crystal, space group, case, functional, V/N [Å^3/atom]
Fe4Pt3Ni, I4/mmm, -, SevenNet-l3i5 (machine-learned potential), 13.5
Fe2CoNiB4, Amm2, -0.5% biaxial strain in the (010) plane, DFT-PBEsol, 7.7